We ran PET-OMAD-S (machine-learned potential) on rhombohedral Zr2InC [R3m] (remark: without LO-TO splitting) and found that its maximum zone-center phonon frequency (no LO-TO splitting) is 579 1/cm.